Simulation summary

With DFT-r2SCAN, we obtain for molecular O2 at an interstitial site in a-InGaZnO4 (charge 0, as a triplet O2 molecule, with O bonded to In at 2.63 Å, and O bonded to no metal) (remark: a learned potential made the glass) a distance between the two bonded oxygen atoms of 1.206 Å, a highest harmonic wavenumber of the defect with the host atoms frozen of 1571 cm^-1 and an average net Bader charge on that O of -0.04 e.